methylated amorphous SiO$_{2}$ with 2.8 × 10¹⁴ Si-CH$_{3}$/cm² and 1.4 × 10¹⁴ OH/cm² (SiOCH model), reaction O-H* + AlCl3 → O-AlCl2* + HCl at a full inhibitor layer of (dimethylamino)trimethylsilane (bound by SiMe3(NMe2) + H* → SiC3H9* + C2H7N; 0.7 per nm²), 1.45 nm² periodic slab model by rev-vdW-DF2//r2SCAN+rVV10 (remark: not checked against measurements; from a constrained structure, not a true saddle; one patch of a glass that a learned potential made; the slab may have a lower form) → energy of the transition state with respect to the separated reactants 0.70 eV, barrier height measured from the adsorbed state 1.74 eV, ΔE‡ shift of the TS level by the inhibitor (inhibited − uninhibited, best site on each) 1.27 eV